DFT results

HSE06 hybrid DFT gives W replacing Ga near the interface of an amorphous HfO2 layer on amorphous InGaZnO4 (1.4 Å into the amorphous InGaZnO4 from interface 1) (remark: one site in one model; shallow levels aren't counted; includes a wider rearrangement of the stack) a stable defect charge from VBM to CBM of amorphous InGaZnO4 of 3 e.
HISS gives Si on Ga's site near the interface of amorphous SiO2 on amorphous InGaZnO4 (0.7 Å into the amorphous InGaZnO4 from interface 2, at a site bonded to 4 O) (remark: one site in one model; shallow levels aren't counted) a stable defect charge from VBM to CBM of amorphous InGaZnO4 of 1 e.